DFT results

a single Co adatom at an A step (with a square microfacet) of Au(111) was studied in r2SCAN+rVV10, where its distance to the nearest Au atom (at the step's foot) equals 2.54 Å, its Bader charge (at the step's foot) equals 0.57 e and its magnitude of its Hirshfeld spin moment (at the step's foot) equals 2.15 μB.